Ag5In2Cl12 [C2/m] / HSEsol / mean atomic volume 23.9 Å^3/atom
Fe13Si3 [Pm-3m] / DFT-r2SCAN / incompressibility 178 GPa
Cd4TeSe3 [P-43m] / AMSET (on r2SCAN's bands) / μe in the photodiode 567.9 cm2/V·s / hole drift mobility in the photodiode 29.5 cm2/V·s
Rb2AuI4 [P4/mmm] / DFT-r2SCAN / incompressibility 9 GPa